Computed values

DFT-r2SCAN gives a Ga atom (bonded to 4 O; 3.95 Å from the defect) at an O vacancy (charge 0; the missing O was bonded to 2 In and 2 Ga; nearest metals Ga at 1.5 Å, In at 1.8 Å, In at 2.2 Å, Ga at 2.5 Å and Ga at 3.7 Å) in a-In-Ga-O (cation ratio In:Ga = 1:2) (remark: not checked against measurements; a learned potential made the glass; with the core hole its sign may differ) an initial-state ΔBE(Ga 1s) vs. the Ga mean in the defect-free film of 0.13 eV and a Ga 1s binding energy shift in the initial-state approximation, relative to the same atom without the defect of -0.05 eV.
PBEsol ΔSCF on r2SCAN+rVV10 geometries gives an F atom (in F5W; bonded to W) of the adsorbed product of the step N-H* + WF6 → N-WF5* + HF on NH-terminated TiN(111) (1 ML of NH on the sites of the next N layer) (surface coverage 1.08 nm⁻²) (remark: not checked against measurements; an idealized termination; the product may have lower forms; a charge-transfer final state, so the main line may lie higher) a F 1s binding energy shift relative to F bonded to W in gas-phase WF6 (work function of the adsorbate-free surface added) of -7.08 eV.